Calculated properties

hybrid DFT (HSE06) run on SnZr5 (space group Cmmm) finished: ΔEf = -0.25 eV per atom
DFT (PBEsol) run on Mg2PAt (space group I-42d) finished: ΔEf = -0.64 eV per atom